Computed values

Sn<sub>2</sub>IrSr (space group P2<sub>1</sub>/m, No. 11) | r2SCAN | mean Bader basin volume (Sr) 20.1 Å³ | mean Bader basin volume (Ir) 28.2 Å³ | mean Bader basin volume (Sn) 27.7 Å³
SnGe<sub>2</sub>F<sub>6</sub> (space group C2/c, No. 15) | r2SCAN+rVV10 | mean Bader basin volume (Sn) 20.5 Å³ | mean Bader basin volume (Ge) 18.8 Å³ | mean Bader basin volume (F) 14.2 Å³
Nb<sub>2</sub>CuLaO<sub>7</sub>Cl (space group P4/mmm, No. 123) | r2SCAN+U | mean Bader basin volume (La) 17.0 Å³ | mean Bader basin volume (Cu) 11.2 Å³ | mean Bader basin volume (Nb) 9.3 Å³ | mean Bader basin volume (O) 14.1 Å³ | mean Bader basin volume (Cl) 29.9 Å³
SrNbV2O8 (space group P-3m1) | r2SCAN+U | mean Bader basin volume (Sr) 17.8 Å³ | mean Bader basin volume (Nb) 9.4 Å³ | mean Bader basin volume (V) 7.8 Å³ | mean Bader basin volume (O) 16.9 Å³
AlNaK<sub>2</sub>H<sub>6</sub> (space group Fm-3m, No. 225) | r2SCAN | mean Bader basin volume (K) 19.8 Å³ | mean Bader basin volume (Na) 9.4 Å³ | mean Bader basin volume (Al) 4.7 Å³ | mean Bader basin volume (H) 12.7 Å³
Ni<sub>2</sub>LaSi<sub>2</sub> (space group P4/nmm, No. 129) | r2SCAN | mean Bader basin volume (La) 19.6 Å³ | mean Bader basin volume (Ni) 14.6 Å³ | mean Bader basin volume (Si) 15.8 Å³
AgLa<sub>3</sub>N<sub>3</sub> (space group P4/mmm, No. 123) | r2SCAN | mean Bader basin volume (Ag) 23.6 Å³ | mean Bader basin volume (La) 20.3 Å³ | mean Bader basin volume (N) 15.2 Å³
Sn<sub>5</sub>AuSe<sub>4</sub> (space group I4/mmm, No. 139) | r2SCAN+rVV10 | mean Bader basin volume (Au) 27.7 Å³ | mean Bader basin volume (Sn) 22.7 Å³ | mean Bader basin volume (Se) 28.7 Å³
MoZrPaO<sub>6</sub> (space group P-31c, No. 163) | r2SCAN+U | mean Bader basin volume (Pa) 15.8 Å³ | mean Bader basin volume (Zr) 10.2 Å³ | mean Bader basin volume (Mo) 13.5 Å³ | mean Bader basin volume (O) 13.2 Å³
Au<sub>5</sub>Pt<sub>3</sub>Ba<sub>16</sub> (space group Cm, No. 8) | r2SCAN | mean Bader basin volume (Ba) 46.9 Å³ | mean Bader basin volume (Pt) 46.1 Å³ | mean Bader basin volume (Au) 52.3 Å³
CuGa (space group C2/m) | r2SCAN | mean Bader basin volume (Cu) 12.7 Å³ | mean Bader basin volume (Ga) 15.1 Å³
Pd<sub>4</sub>Li<sub>3</sub>Sb (space group I4/mmm, No. 139) | r2SCAN | mean Bader basin volume (Li) 3.1 Å³ | mean Bader basin volume (Pd) 21.8 Å³ | mean Bader basin volume (Sb) 18.6 Å³
Ir<sub>3</sub>ScLa<sub>2</sub>Ge<sub>4</sub> (space group P-4m2, No. 115) | r2SCAN | mean Bader basin volume (La) 21.1 Å³ | mean Bader basin volume (Sc) 11.3 Å³ | mean Bader basin volume (Ir) 24.2 Å³ | mean Bader basin volume (Ge) 17.8 Å³
Eu3(BH4)3(BO3) (space group Cmc21) | r2SCAN | mean Bader basin volume (Eu) 19.1 Å³ | mean Bader basin volume (H) 9.8 Å³ | mean Bader basin volume (B) 3.3 Å³ | mean Bader basin volume (O) 15.5 Å³
YCoF7 (space group P21/c) | r2SCAN+U | mean Bader basin volume (Y) 11.8 Å³ | mean Bader basin volume (Co) 6.1 Å³ | mean Bader basin volume (F) 13.5 Å³
Pb<sub>5</sub>Bi<sub>17</sub>O<sub>43</sub>P<sub>5</sub> (space group Cm, No. 8) | r2SCAN | mean Bader basin volume (Pb) 21.4 Å³ | mean Bader basin volume (Bi) 20.7 Å³ | mean Bader basin volume (P) 2.9 Å³ | mean Bader basin volume (O) 14.5 Å³
Hf2SnC (space group R-3m) | r2SCAN | mean Bader basin volume (Hf) 13.8 Å³ | mean Bader basin volume (Sn) 28.1 Å³ | mean Bader basin volume (C) 14.3 Å³
TiAgZn2 (space group Fm-3m) | r2SCAN | mean Bader basin volume (Ti) 11.6 Å³ | mean Bader basin volume (Ag) 18.8 Å³ | mean Bader basin volume (Zn) 15.3 Å³
PuCe<sub>2</sub>Cs<sub>2</sub>Se<sub>6</sub> (space group C2/m, No. 12) | r2SCAN+rVV10 | mean Bader basin volume (Cs) 39.3 Å³ | mean Bader basin volume (Ce) 20.7 Å³ | mean Bader basin volume (Pu) 21.3 Å³ | mean Bader basin volume (Se) 39.4 Å³
Zn<sub>4</sub>Pd<sub>3</sub>MgSr<sub>2</sub> (space group P-4m2, No. 115) | r2SCAN | mean Bader basin volume (Sr) 19.0 Å³ | mean Bader basin volume (Mg) 8.0 Å³ | mean Bader basin volume (Pd) 26.3 Å³ | mean Bader basin volume (Zn) 19.8 Å³
C6H17Ag2N3O5S2 (space group P21) | r2SCAN+rVV10 | mean Bader basin volume (Ag) 21.3 Å³ | mean Bader basin volume (C) 6.8 Å³ | mean Bader basin volume (O) 17.9 Å³ | mean Bader basin volume (N) 13.9 Å³ | mean Bader basin volume (H) 3.8 Å³ | mean Bader basin volume (S) 23.2 Å³
RhK<sub>2</sub>Te<sub>3</sub>O<sub>12</sub> (space group R-3m, No. 166) | r2SCAN | mean Bader basin volume (K) 22.3 Å³ | mean Bader basin volume (Rh) 10.8 Å³ | mean Bader basin volume (Te) 8.5 Å³ | mean Bader basin volume (O) 14.5 Å³
Co<sub>2</sub>CsCl<sub>6</sub> (space group C2/m, No. 12) | r2SCAN+U+rVV10 | mean Bader basin volume (Cs) 36.1 Å³ | mean Bader basin volume (Co) 10.5 Å³ | mean Bader basin volume (Cl) 28.1 Å³
TlRbSe<sub>3</sub> (space group Cmc2<sub>1</sub>, No. 36) | r2SCAN+rVV10 | mean Bader basin volume (Rb) 27.6 Å³ | mean Bader basin volume (Tl) 32.5 Å³ | mean Bader basin volume (Se) 31.5 Å³
MnSrBaTe<sub>3</sub> (space group Pnma, No. 62) | r2SCAN+rVV10 | mean Bader basin volume (Ba) 29.1 Å³ | mean Bader basin volume (Sr) 21.1 Å³ | mean Bader basin volume (Mn) 16.1 Å³ | mean Bader basin volume (Te) 47.3 Å³
Ga<sub>3</sub>Ba<sub>2</sub>Te<sub>6</sub>O<sub>16</sub>F<sub>5</sub> (space group P4/mbm, No. 127) | r2SCAN | mean Bader basin volume (Ba) 23.9 Å³ | mean Bader basin volume (Ga) 6.8 Å³ | mean Bader basin volume (Te) 18.6 Å³ | mean Bader basin volume (O) 14.1 Å³ | mean Bader basin volume (F) 13.1 Å³
lanthanum diphosphide (space group P2<sub>1</sub>/c, No. 14) | r2SCAN | mean Bader basin volume (La) 21.5 Å³ | mean Bader basin volume (P) 23.8 Å³
Pb<sub>2</sub>PdLi<sub>2</sub> (space group Fddd, No. 70) | r2SCAN | mean Bader basin volume (Li) 4.0 Å³ | mean Bader basin volume (Pd) 28.4 Å³ | mean Bader basin volume (Pb) 35.6 Å³
IrZr<sub>2</sub>Si (space group Amm2, No. 38) | r2SCAN | mean Bader basin volume (Zr) 14.1 Å³ | mean Bader basin volume (Ir) 25.4 Å³ | mean Bader basin volume (Si) 20.5 Å³
Ta3Cr8In (space group P3m1) | r2SCAN | mean Bader basin volume (Ta) 15.5 Å³ | mean Bader basin volume (Cr) 12.7 Å³ | mean Bader basin volume (In) 16.8 Å³
AlMnLiH<sub>6</sub> (space group P2<sub>1</sub>/c, No. 14) | r2SCAN | mean Bader basin volume (Li) 3.8 Å³ | mean Bader basin volume (Mn) 11.4 Å³ | mean Bader basin volume (Al) 4.5 Å³ | mean Bader basin volume (H) 8.6 Å³
SnLa<sub>2</sub>SrC (space group P4/mmm, No. 123) | r2SCAN | mean Bader basin volume (Sr) 20.0 Å³ | mean Bader basin volume (La) 25.7 Å³ | mean Bader basin volume (Sn) 53.8 Å³ | mean Bader basin volume (C) 19.9 Å³